Within DFT-HSE06, monoclinic CsWBr₆ [C2/c, no. 15] is found to have a max. abs. magnetic moment per W atom (within atomic spheres) of 0.68 Bohr magnetons. monoclinic Sc₄Ni₃C₅ [C2/m, no. 12] was studied in DFT-r2SCAN, where its average Bader charge of Sc equals 1.67 e, its average Bader charge of Ni equals -0.22 e and its average Bader charge of C equals -1.20 e. Within r2SCAN shifted to the HSE06 gap, rhombohedral Cs₃K₃HgF₈ [R-3m, no. 166] is found to have a n_⊥c (λ = 589 nm) of 1.49 and a c-axis refractive index at 589 nm of 1.48. ScSbO4 [P21/c] was studied in r2SCAN shifted to the HSE06 gap, where its refractive index at 32° from [001] at a wavelength of 589 nm equals 1.96, its n_b(589 nm) equals 1.97 and its RI at 589 nm (vibration direction 54° from a) equals 2.06. Within r2SCAN shifted to the HSE06 gap, orthorhombic NaCdVO₄ [Cmcm, no. 63] is found to have a static refractive index n(0) of 1.94, an electronic part of the relative permittivity (ε_el) of 3.74, a refractive index at a wavelength of 589 nm of 1.98, a long-wavelength birefringence of 0.084, an optical anisotropy Δn (589 nm) of 0.095 and an Abbe number of 27. Within DFT-r2SCAN, tetragonal ScPdPt₂ [P4/mmm, no. 123] is found to have a g(E_F) of 0.77 per eV per atom. Within DFT-r2SCAN, the 151Eu Mössbauer spectrum of rhombohedral Li₃EuMnN₃ [R-3, no. 148] is found to have a Eu-site field-gradient asymmetry parameter of 0.00. Ca4In5 [P63/mmc] was studied in DFT-r2SCAN, where its B_0 equals 36 GPa.